Computed values

elemental silicon-I, (Sn_Si–Pt_Si) defect complex, charge +1, spin 1/2, about Cs symmetry, nucleus: Si with 3 Si at 2.34 to 2.36 Å and 1 Pt at 2.35 Å, with the most spin | HSE06 hybrid DFT (remark: the isotropic part lacks core polarization) | isotropic part of the ²⁹Si hyperfine tensor -64.3 MHz | ²⁹Si anisotropic HFCC A_aniso (A∥ = A_iso + 2A_aniso) -27.4 MHz
4H-carborundum (P63mc), (B_C–Al_Si) defect complex, 4H polytype, charge +1, spin 1/2, on the hexagonal site of Si and the quasi-cubic site of C, about Cs symmetry, nucleus: Si with 3 C at 1.86 to 1.90 Å and 1 B at 1.96 Å, 1.96 Å from the atom with the most spin, mean of 2 alike | HSE06 hybrid DFT (remark: this charge is never the stable one; probably depends on the cell's size; the isotropic part lacks core polarization) | isotropic part of the ²⁹Si hyperfine tensor 13.4 MHz | ²⁹Si anisotropic HFCC A_aniso (A∥ = A_iso + 2A_aniso) -7.81 MHz
hafnium orthosilicate (HfSiO4) (I41/amd), (Y_Hf–Si_Hf) defect complex, charge -2, spin 1/2, about C1 symmetry, nucleus: Si with 3 O at 1.70 to 1.75 Å, part of the defect and with the most spin | DD-PBE0 on HSE06 geometries (remark: the isotropic part lacks core polarization) | isotropic part of the ²⁹Si hyperfine tensor -2473 MHz | ²⁹Si anisotropic HFCC A_aniso (A∥ = A_iso + 2A_aniso) -53.6 MHz
α-quartz silicon dioxide, (O_i–Hf_Si) defect complex, charge +2, spin 1, about C1 symmetry, nucleus: Si with 4 O at 1.56 to 1.90 Å, 2.73 Å from the atom with the most spin | r2SCAN on HSE06 geometries (remark: the isotropic part lacks core polarization) | isotropic part of the ²⁹Si hyperfine tensor -14.0 MHz | ²⁹Si anisotropic HFCC A_aniso (A∥ = A_iso + 2A_aniso) -2.78 MHz